Calculated properties

At the HSE06 on r²SCAN geometries level, an O atom (bonded to 2 Ga and 1 Zn at 1.83 to 2.04 Å) in amorphous 1:3:2 indium-gallium-zinc oxide (undefected host, quenched structure no. 3) (remark: such values missed their lab check; a learned potential made the glass; the sign means little, as η is near 1) shows a ¹⁷O C_Q of -4.83 MHz.
At the LAK on r²SCAN geometries level, an O atom (bonded to 1 Ga and 3 Zn; 3.17 Å from the defect) at an O vacancy (charge 0; the missing O was bonded to 1 Ga and 2 Zn; nearest metals Ga at 1.5 Å, Zn at 1.7 Å, Zn at 1.7 Å, Zn at 3.4 Å and Zn at 3.4 Å) in amorphous 1:1:4 indium-gallium-zinc oxide (remark: such values missed their lab check; a learned potential made the glass) shows a ¹⁷O C_Q of 2.12 MHz.
According to LAK on r²SCAN geometries, an O atom (bonded to 2 In and 1 Ga; 3.22 Å from the defect) at interstitial H (charge +1; as a hydroxyl; nearest metals Ga at 2.4 Å, In at 2.5 Å, Ga at 2.5 Å, In at 2.6 Å and In at 3.3 Å) in amorphous indium-gallium oxide (3:1 In:Ga) (remark: such values missed their lab check; a learned potential made the glass; the sign means little, as η is near 1) has a ¹⁷O C_Q of -3.69 MHz.
At the r²SCAN level, an O atom (bonded to 1 In and 3 Zn; 3.21 Å from the defect) at an O vacancy holding one H (charge -1; as H on metal; the missing O was bonded to 1 In and 2 Zn; nearest metals Zn at 1.8 Å, Zn at 2.0 Å, In at 2.2 Å, In at 3.2 Å and Zn at 3.3 Å) in amorphous indium-zinc oxide (1:2 In:Zn) (remark: such values missed their lab check; a learned potential made the glass; it may ionize in a larger cell; metals trap two of the electrons, and in HSE06 such forms are almost never as stable as charge +1) shows a ¹⁷O C_Q of -2.48 MHz and a quadrupole asymmetry parameter η of 0.44.
According to r²SCAN, an O atom (bonded to 2 In and 1 Ga; to 2 In, 1 Ga and 1 Zn without the defect; 2.37 Å from the defect) at interstitial H (charge -1; as H on metal; nearest metals Zn at 1.6 Å, In at 1.8 Å, Ga at 2.5 Å, Zn at 3.0 Å and In at 3.2 Å) in amorphous InGaZnO₄ cooled from the melt at 270 K/ps (remark: such values missed their lab check; a learned potential made the glass; usually not the lowest form at this charge) has a ¹⁷O C_Q of 5.72 MHz and a quadrupole asymmetry parameter η of 0.66.
At the HSE06 on r²SCAN geometries level, an O atom (bonded to 2 In and 2 Zn; 3.07 Å from the defect) at interstitial H (charge +1; as a hydroxyl; nearest metals Zn at 2.3 Å, Zn at 2.3 Å, Zn at 2.7 Å, Zn at 2.7 Å and Ga at 2.8 Å) in amorphous 2:1:3 indium-gallium-zinc oxide (remark: such values missed their lab check; a learned potential made the glass) shows a ¹⁷O C_Q of 3.27 MHz.
At the HSE06 on r²SCAN geometries level, an O atom (bonded to 3 Ga and 1 Zn at 1.86 to 2.24 Å) in amorphous 1:4:1 indium-gallium-zinc oxide (undefected host, quenched structure no. 2) (remark: such values missed their lab check; a learned potential made the glass) shows a ¹⁷O C_Q of 1.39 MHz.
According to LAK on r²SCAN geometries, an O atom (bonded to 1 In and 2 Ga at 1.84 to 2.31 Å) in amorphous 4:2:3 indium-gallium-zinc oxide (undefected host, quenched structure no. 2) (remark: such values missed their lab check; a learned potential made the glass) has a ¹⁷O C_Q of 5.42 MHz.
According to r²SCAN, an O atom (bonded to 3 In and 1 Zn; 1.97 Å from the defect) at an O vacancy (charge +2; the missing O was bonded to 3 In and 1 Zn; nearest metals Zn at 1.9 Å, In at 2.1 Å, In at 2.4 Å, In at 2.9 Å and In at 3.3 Å) in amorphous indium-zinc oxide (2:1 In:Zn) (remark: such values missed their lab check; a learned potential made the glass; includes a lasting rearrangement of the glass) has a ¹⁷O C_Q of -2.95 MHz and a quadrupole asymmetry parameter η of 0.48.
According to HSE06 on r²SCAN geometries, an O atom (bonded to 4 In; 3.24 Å from the defect) at interstitial H (charge +1; as a hydroxyl; nearest metals Ga at 2.5 Å, In at 2.5 Å, In at 2.5 Å, Zn at 2.7 Å and In at 3.3 Å) in amorphous 4:1:1 indium-gallium-zinc oxide (remark: such values missed their lab check; a learned potential made the glass) has a ¹⁷O C_Q of 2.51 MHz.
At the r²SCAN level, an O atom (bonded to 1 Ga and 2 Zn at 1.83 to 1.94 Å) in amorphous 1:2:1 indium-gallium-zinc oxide (undefected host, quenched structure no. 4) (remark: such values missed their lab check; a learned potential made the glass) shows a ¹⁷O C_Q of 5.01 MHz and a quadrupole asymmetry parameter η of 0.68.
According to HSE06 on r²SCAN geometries, an O atom (bonded to 3 In and 1 Zn at 2.13 to 2.22 Å) in amorphous 2:3:1 indium-gallium-zinc oxide (undefected host, quenched structure no. 1) (remark: such values missed their lab check; a learned potential made the glass) has a ¹⁷O C_Q of 2.74 MHz.